## tetragonal Zr4IrSi (space group P4/mcc)
r2SCAN results
nearest neighbours (Ir–Ir): 2.77 Å
nearest neighbours (Si–Si): 2.77 Å
nearest neighbours (Zr–Ir): 2.81 Å

## LaZrFe10 (space group Pmmm)
r2SCAN results
nearest neighbours (Fe–Fe): 2.45 Å
nearest neighbours (Zr–Fe): 2.86 Å
nearest neighbours (La–Fe): 2.95 Å

## tetragonal Pd7AsP2 (space group I4/mmm)
r2SCAN results
nearest neighbours (Pd–P): 2.36 Å
nearest neighbours (Pd–As): 2.79 Å

## monoclinic Rb2NiHCl6 (space group C2/m)
r²SCAN+U+rVV10 results
nearest neighbours (H–Cl): 1.56 Å
nearest neighbours (Ni–Cl): 2.21 Å
nearest neighbours (Rb–Cl): 3.36 Å

## triclinic RbAg2(CO3)2 (space group P-1)
r2SCAN results
nearest neighbours (C–O): 1.27 Å
nearest neighbours (Ag–O): 2.13 Å
nearest neighbours (Rb–O): 2.81 Å

## TmSnGe (space group Cmcm)
r2SCAN results
nearest neighbours (Ge–Ge): 2.63 Å
nearest neighbours (Sn–Sn): 2.92 Å
nearest neighbours (Tm–Ge): 2.99 Å

## NaSrCrH6 (space group F-43m)
r2SCAN results
nearest neighbours (Cr–H): 1.71 Å
nearest neighbours (Na–H): 2.65 Å
nearest neighbours (Sr–H): 2.65 Å

## LiCeNp2Se4 (space group P2/m)
r2SCAN results
nearest neighbours (Li–Se): 2.90 Å
nearest neighbours (Np–Se): 2.94 Å
nearest neighbours (Ce–Se): 2.98 Å

## tetragonal Sr2Cu4ZnGa3 (space group P-4m2)
r2SCAN results
nearest neighbours (Cu–Ga): 2.47 Å
nearest neighbours (Cu–Zn): 2.51 Å
nearest neighbours (Sr–Cu): 3.27 Å

## Y2ScRhGa3Sn2 (space group Amm2)
r2SCAN results
nearest neighbours (Sc–Rh): 2.63 Å
nearest neighbours (Rh–Ga): 2.65 Å
nearest neighbours (Ga–Sn): 2.85 Å
nearest neighbours (Y–Rh): 2.86 Å

## monoclinic Ni3Cu4Au2 (space group C2/m)
r2SCAN results
nearest neighbours (Ni–Ni): 2.49 Å
nearest neighbours (Cu–Cu): 2.50 Å
nearest neighbours (Ni–Cu): 2.52 Å
nearest neighbours (Ni–Au): 2.58 Å

## tetragonal MgPd7Sb2 (space group I4/mmm)
r2SCAN results
nearest neighbours (Pd–Sb): 2.63 Å
nearest neighbours (Mg–Pd): 2.79 Å
nearest neighbours (Pd–Pd): 2.79 Å